[DFT (PBEsol)] trigonal Cs₂CaO₂ in #164: reciprocal of the direction-averaged inverse hole effective mass = 3.326 m0, GH = 9.30 GPa, isotropic Young's modulus in the Voigt–Reuss–Hill (VRH) scheme = 24.16 GPa, C11 = 76.28 GPa, C12 = 25.16 GPa
[DFT (PBEsol)] Na4Hg4Te3Se in Cm: reciprocal of the direction-averaged inverse hole effective mass = 0.428 m0, max. Γ phonon freq. (computed cell) = 214.6 cm-1, mixing energy relative to NaHgSe and NaHgTe in the C2/m structure = 1.253 meV/atom
[r2SCAN+rVV10] Sc2SnO5 in Cmc21: reciprocal of the direction-averaged inverse hole effective mass = 4.978 m0
[rVV10] monoclinic LaY₂F₃At₆ in #8: reciprocal of the direction-averaged inverse hole effective mass = 0.454 m0, GH = 13.62 GPa, isotropic Young's modulus in the Voigt–Reuss–Hill (VRH) scheme = 35.57 GPa, max. Γ phonon freq. (computed cell) = 263.0 cm-1, mixing energy relative to LaFAt₂ and YFAt₂ in the R3m structure = 4.429 meV/atom, Poisson's ratio (Voigt–Reuss–Hill average) = 0.305
[mBEEF] orthorhombic LaAlTa₂O₈ in #65: reciprocal of the direction-averaged inverse hole effective mass = 2.980 m0
[DFT (PBEsol)] monoclinic Cs₂RbNbSe₃Te in #8: reciprocal of the direction-averaged inverse hole effective mass = 1.800 m0, GH = 4.55 GPa, isotropic Young's modulus in the Voigt–Reuss–Hill (VRH) scheme = 12.23 GPa, max. Γ phonon freq. (computed cell) = 316.3 cm-1, mixing energy relative to Rb₃NbSe₃Te and Cs₃NbSe₃Te in the R3m structure = 1.271 meV/atom, Poisson's ratio (Voigt–Reuss–Hill average) = 0.343
[DFT (r2SCAN)] Au2AlBSe4 in I-4 (remark: doubtful): reciprocal of the direction-averaged inverse hole effective mass = 0.713 m0
[optB88-vdW] trigonal ordered Pb₂Hg₀.₅Zn₀.₅Te₃ in #156: reciprocal of the direction-averaged inverse hole effective mass = 0.177 m0
[DFT-LDA] monoclinic BaPbBiTaO₆ in #8: reciprocal of the direction-averaged inverse hole effective mass = 0.484 m0
[DFT (r2SCAN)] Pb2SnSTe2 in P3m1 (remark: doubtful): reciprocal of the direction-averaged inverse hole effective mass = 0.175 m0
[DFT (PBEsol)] tetragonal SrWS₄ in #88: reciprocal of the direction-averaged inverse hole effective mass = 1.288 m0, GH = 11.60 GPa, isotropic Young's modulus in the Voigt–Reuss–Hill (VRH) scheme = 31.57 GPa, C11 = 58.90 GPa, C12 = 30.35 GPa
[r2SCAN+D3(BJ)] monoclinic Hf₂GeS₄Se₂ in #8: reciprocal of the direction-averaged inverse hole effective mass = 0.370 m0
[DFT (r2SCAN)] tetragonal AgCd₂InS₄ in #121: reciprocal of the direction-averaged inverse hole effective mass = 0.392 m0
[DFT-LDA] monoclinic ZrS₂Br₂ in #12: reciprocal of the direction-averaged inverse hole effective mass = 2.731 m0
[DFT (PBEsol)] rhombohedral LuTl₂InCl₆ in #146: reciprocal of the direction-averaged inverse hole effective mass = 0.909 m0, GH = 3.92 GPa, isotropic Young's modulus in the Voigt–Reuss–Hill (VRH) scheme = 10.91 GPa, C11 = 29.71 GPa, C12 = 23.07 GPa
[optB88-vdW] KAlSe2 in I4/mcm (remark: doubtful): reciprocal of the direction-averaged inverse hole effective mass = 0.789 m0